[ωB97M-V//r2SCAN+rVV10] hydroxylated monoclinic ZrO2 (-111) surface with a bridging OH density of 4.5 nm⁻², reaction [C4H11O3P]* + Ru(tmm)(CO)3 → [C4H11O3P]Ru(tmm)(CO)2* + CO (Ru(tmm)(CO)3 = tricarbonyl(trimethylenemethane)ruthenium) at a full inhibitor layer of butylphosphonic acid (bound by BuPO3H2 + OH* → PC4H10O3* + H2O; 4.5 per nm²), less one molecule per cell,, cell footprint 1.33 nm² (remark: not checked against measurements; the reference layer relaxed to a lower form): ΔE_rxn (separated reactants → adsorbed products) = 1.06 eV, reaction energy from the separated reactants to the separated products = 1.26 eV